First-principles data

Crystal & Space group & Theory & Volume [Å³ per atom] \\
\hline
KNa$_{2}$VSe$_{4}$ & I$\bar{4}$2m & PET-MAD-S 1.6+D3(BJ) (machine-learned potential) & 28.2 \\